Simulation summary

HSE06+D3 predicts that an isolated sheet of ordered Sn0.8Ge0.2Se2 (space group C2/m) (1 layer) has a computed smallest direct gap of 1.284 eV.